{"formula": "orthorhombic LaNiAl₄", "sg": "Cmcm", "case": "compare: mixture", "xc": "LDA", "V_LDA [A^3/atom]": 17.58, "E_form calculated within the LDA [eV per atom]": -0.557}
{"formula": "hexagonal CsNb₃Sn₅", "sg": "P6/mmm", "xc": "r2SCAN", "cell volume per atom [A^3/atom]": 31.0}
{"formula": "monoclinic LiSi(HF₂)F₄", "sg": "C2/c", "xc": "r2SCAN+rVV10", "formation energy ΔEcp relative to the most competing phases [meV/atom]": 39}
{"formula": "tetragonal NaTlF₄", "sg": "I4₁/amd", "xc": "HSE06", "theoretical direct gap Eg^dir [eV]": 4.09}
{"formula": "half-Heusler ScPdSb", "case": "temperature: 300", "xc": "Boltzmann equation in r2SCAN", "r2SCAN direction-averaged lattice thermal conductivity κL at room temperature [W/m·K]": 13.2}
{"formula": "tetragonal LuPaO₄", "sg": "I4₁/amd", "xc": "r2SCAN", "remark": "without LO-TO splitting", "top zone-centre optical mode [cm-1]": 674}
{"formula": "monoclinic Cs₄PtAu₃", "sg": "P2/m", "xc": "r2SCAN+rVV10, from the optical spectrum", "free-carrier plasma frequency ωp [eV]": 2.96}
{"formula": "orthorhombic LiSi₂As₃", "sg": "Cmc2₁", "xc": "GW (G0W0 from r2SCAN)", "theoretical energy band gap [eV]": 1.94}
{"formula": "double perovskite Ca₂ScSbO₆", "xc": "r2SCAN", "net magnetic moment μ [μ_B/atom]": 0.00}
{"formula": "trigonal PbI₂", "sg": "P-3m1", "xc": "LDA", "low-frequency dielectric constant": 16.9, "experiment": "static permittivity 20.8 (at 0.5 to 1 MHz)"}
{"formula": "LiRhPdGe", "sg": "Pnma", "xc": "r2SCAN, from the Fermi surface", "mean plasma frequency [eV]": 5.04}
{"formula": "orthorhombic BaZnAsP", "sg": "Imm2", "xc": "r2SCAN+rVV10", "ΔEf [eV per atom]": -0.88}
{"formula": "orthorhombic LaNiSn", "sg": "Pnma", "xc": "r2SCAN", "cell volume per atom [A^3/atom]": 22.4}
{"formula": "tetragonal RbAg₂VO₄", "sg": "I-42m", "xc": "r2SCAN", "cell volume per atom [A^3/atom]": 15.8}
{"formula": "trigonal SrAl₂SiP", "sg": "P3m1", "xc": "r2SCAN", "mass per unit volume [g/cm3]": 3.04, "formation energy ΔEcp relative to the most competing phases [meV/atom]": 99, "energy of cohesion [eV per atom]": 3.94, "total density of states (TDOS) at EF [per eV per atom]": 0.26}
{"formula": "ScRhPd2H2", "sg": "C2", "xc": "r2SCAN", "phonon-limited resistivity at room temperature along the most conductive direction (r2SCAN) [μΩ-cm]": 15.08, "r2SCAN electrical resistivity anisotropy ratio (max/min)": 1.42, "ρph(77 K) from Ziman's formula with r2SCAN [μΩ-cm]": 2.69, "temperature coefficient of resistivity (TCR) due to electron-phonon scattering at room temperature [% per K]": 0.42, "Drude mean free time of electrons at room temperature from the r2SCAN functional [fs]": 21.0, "plasma energy ħω_p (r2SCAN) [eV]": 3.53}